1. Ba1 Ca2 Pb1 Te4 [P4/mmm, tetragonal]: HSE06 energy of mixing from BaCaTe2 and PbCaTe2 in the P4/mmm structure 16.32 meV/atom
2. BaPb3Ca4Te8 [I4/mmm]: WC (remark: doubtful: it includes the strain energy of another functional's geometry) energy of mixing from BaCaTe2 and PbCaTe2 in the P4/mmm structure 5.731 meV/atom